SiSe2 (space group P21/c, monoclinic) / r²SCAN+rVV10 / hole mass (at 2° from c) 3.3 m_e / hole mass (along b) 4.7 m_e / hole mass (at 2° from the normal to the bc plane) 6.1 m_e
Ba2SrTi3O9 (space group Cmm2) / r2SCAN meta-GGA / hole mass (along b) 1.0 m_e / hole mass (along a) 1.0 m_e
Cs5AsSe4F2 (space group Amm2, orthorhombic) / r²SCAN+rVV10 / hole mass (along b) 6.6 m_e / hole mass (along c) 15 m_e
Na5CrBr8 (space group Cmmm, orthorhombic) / r²SCAN+U+rVV10 / hole mass (along a) 2.4 m_e / hole mass (along b) 12 m_e / hole mass (along c) 14 m_e
NpO2(CO3) (space group Imm2, orthorhombic) / r²SCAN+rVV10 / hole mass (along a) 16 m_e / hole mass (along c) 23 m_e
AgGaO(SO4) (space group C2/c, monoclinic) / r2SCAN meta-GGA / hole mass (along b) 2.8 m_e / hole mass (at 7° from [10−1]) 6.6 m_e / hole mass (at 5° from [101]) 12 m_e
C6H8FeN4O3 (space group P-1, triclinic) / r²SCAN+rVV10 / hole mass (at 18° from b) 5.3 m_e / hole mass (at 16° from [1−11]) 8.8 m_e / hole mass (along [10−1]) 28 m_e
C6H6IKO4S (space group P21/c) / r²SCAN+rVV10 / hole mass (along c) 1.4 m_e
KTlCl4 (space group I41/a, tetragonal) / r²SCAN+rVV10 / hole mass (in the ab plane) 4.4 m_e / hole mass (along c) 33 m_e
RbTiTe2 (space group C2/c, monoclinic) / r²SCAN+rVV10 / hole mass (along c) 2.3 m_e
C4H16B10 (space group C2/c, monoclinic) / r²SCAN+rVV10 / hole mass (at 4° from the normal to the bc plane) 9.8 m_e / hole mass (along b) 10 m_e / hole mass (at 4° from c) 25 m_e
CaScF5 (space group C2/c, monoclinic) / r2SCAN meta-GGA / hole mass (at 5° from the normal to the bc plane) 5.0 m_e / hole mass (along b) 7.0 m_e / hole mass (at 5° from c) 22 m_e